formula & symmetry & functional & remark & result \\
\hline
TaAsP & P4/nmm & PBEsol & - & c-axis resistivity scaling figure of merit (ρ$_{0λ}$) 22.62 10⁻¹⁶ Ω m² \\
Na2In2TeSe3 & C2 & MACE-MPA-0 (machine-learned potential) & without LO-TO splitting & highest-frequency Γ mode without LO–TO splitting 198 cm^-1 \\